LAK on r2SCAN geometries gives a Zn atom (bonded to 4 O; 3.82 Å from the defect) at an O vacancy holding one H (charge +1; as H on metal; the missing O was bonded to 2 Ga and 2 Zn; nearest metals Zn at 1.9 Å, Ga at 1.9 Å, Zn at 2.4 Å, Ga at 2.4 Å and Zn at 3.4 Å) in amorphous Ga-Zn oxide (Ga:Zn = 2:1) (remark: such values missed their lab check; a learned potential made the glass) a quadrupole coupling C_Q of ⁶⁷Zn of 26.1 MHz.